Relaxed structures from a DFT study of Al on La's site next to Zr on La's site in La2O3 (P-3m1)

They can include metastable forms, forms that only their symmetry keeps from distorting, and reference structures, such as a clean host or a free molecule. Many lattices were held, and may come from another functional. Learned potentials proposed many of the starting structures, and made any amorphous part.

A supercell with the defect (1 Al, 46 La, 72 O and 1 Zr atoms, charge -1), relaxed in r2SCAN:
120
Lattice="0 13.6321 0 11.8057 -6.816 0 0 -6.816 -12.254" pbc="T T T"
O 7.811 -6.807 -12.251
O 5.951 -10.245 -12.245
O 4.204 -6.972 -12.163
O 9.79 -3.425 -12.245
O 1.969 -3.092 -12.157
O 11.536 -0.156 -12.163
O 0.013 0.023 -12.214
O 3.923 0.021 -12.215
O 7.927 0.007 -12.249
La 5.911 -7.951 -10.759
La 9.883 -7.947 -10.762
La 11.785 -4.533 -10.772
La 1.969 -1.098 -10.752
La 5.86 -1.129 -10.762
La 9.831 -1.137 -10.757
La 7.911 2.236 -10.75
La 3.955 2.283 -10.772
La 1.968 5.694 -10.818
La 7.828 -4.581 -10.749
La 0.034 -4.525 -10.728
La 3.903 -4.523 -10.729
O 7.942 -9.134 -10.148
O 1.969 -5.698 -10.072
O 9.804 -5.681 -10.12
O 7.799 -2.318 -10.147
O 5.935 1.135 -10.12
O 1.968 1.213 -10.093
O 0.013 4.537 -10.086
O 3.922 4.537 -10.086
O 11.788 -9.087 -10.021
O 5.843 -5.642 -10.007
O 3.953 -2.27 -10.02
O 9.898 1.174 -10.007
O 5.931 -7.953 -8.287
O 9.802 -7.953 -8.341
O 7.808 -4.533 -8.292
O 11.796 -4.544 -8.33
O 1.968 -1.091 -8.284
O 5.939 -1.136 -8.34
O 9.809 -1.137 -8.287
O 3.943 2.272 -8.329
O 7.932 2.284 -8.291
O 1.967 5.66 -8.331
O 0.076 -4.506 -8.147
O 3.86 -4.506 -8.147
La 9.811 -5.675 -7.67
La 7.858 -2.281 -7.662
La 11.788 -2.283 -7.675
La 1.968 1.149 -7.654
La 5.931 1.142 -7.669
La 3.95 4.533 -7.677
La 7.883 4.534 -7.662
La 11.787 -8.988 -7.584
La 5.86 -5.675 -7.6
La 3.952 -2.171 -7.583
La 9.882 1.142 -7.6
La 1.969 7.848 -7.62
O 11.521 -6.714 -6.267
O 4.219 0.104 -6.266
O 7.864 -6.793 -6.078
O 9.856 -3.441 -6.134
O 5.897 -3.33 -6.064
O 7.88 0.023 -6.078
O 1.968 3.33 -6.136
O 5.886 3.378 -6.135
O 9.844 3.488 -6.067
O 0.019 6.698 -6.146
O 3.914 6.701 -6.145
O 1.966 -2.996 -5.796
La 0 2.176 -4.756
La 3.935 2.177 -4.756
La 9.765 -7.902 -4.637
La 7.874 -4.545 -4.585
La 9.895 -1.156 -4.586
La 5.975 -1.085 -4.637
La 7.869 2.27 -4.585
La 1.968 5.637 -4.63
La 5.848 5.659 -4.587
La 3.906 -4.431 -4.53
La 0.032 9.201 -4.53
Zr 1.967 -1.503 -4.332
O 1.967 0.757 -4.256
O 1.967 7.924 -4.054
O 0.006 -2.047 -3.994
O 3.928 -2.046 -3.995
O 9.866 1.139 -3.958
O 5.875 7.954 -3.959
O 9.878 -5.624 -3.905
O 7.927 -2.278 -3.941
O 5.864 1.193 -3.906
O 0.015 4.423 -3.942
O 3.92 4.423 -3.942
O 7.814 4.537 -3.941
Al 1.968 1.055 -2.451
O 0.458 1.986 -2.256
O 3.478 1.987 -2.258
O 5.937 -1.16 -2.207
O 11.729 2.296 -2.15
O 1.968 5.724 -2.22
O 9.804 5.657 -2.207
O 4.013 9.113 -2.151
O 7.913 -4.561 -2.142
O 9.897 -1.177 -2.121
O 1.968 -0.683 -2.093
O 7.829 2.253 -2.141
O 5.846 5.639 -2.121
La 1.968 8.045 -1.576
La 9.97 -5.724 -1.498
La 7.868 -2.286 -1.514
La 3.861 -2.189 -1.527
La 5.772 1.091 -1.499
La 9.811 1.125 -1.497
La 0.098 4.431 -1.53
La 3.84 4.432 -1.53
La 7.876 4.53 -1.513
La 5.931 7.942 -1.498
La 0.072 11.443 -1.528
O 10.084 -3.547 -0.089
O 5.657 3.269 -0.089
O 1.969 10.334 -0.053
